[r2SCAN+rVV10//rev-vdW-DF2] step MoO2Cl2* + Si* → MoO2Cl* + SiCl* on Mo(110) with a preadsorbed Si coverage of 10.7 nm⁻², slab cell with a surface area of 1.12 nm² (remark: the same calculation in rev-vdW-DF2 missed its lab check on clean surfaces' barriers; an adsorbed state may be short-lived; the surface itself rearranges): activation energy relative to the separately adsorbed reactants = 1.01 eV
[r2SCAN+rVV10//rev-vdW-DF2] surface step CCHCH(O)CHCHC* + O* → CCHCHC(O)CHC* + OH* on the (10-15) face of ruthenium (remark: the same calculation in rev-vdW-DF2 missed its lab check; a much lower path may exist): activation energy relative to the separately adsorbed reactants = 2.29 eV
[r2SCAN+rVV10//rev-vdW-DF2] the reaction Rh(CH2CHCHCH2)(Cp)* + O* → Rh(cyclo[CCHCHCHCH])(CH2CHCHCH2)* + OH* on Rh(111) (remark: the same calculation in rev-vdW-DF2 missed its lab check; the slab's lower magnetic state isn't used): activation energy relative to the separately adsorbed reactants = 1.39 eV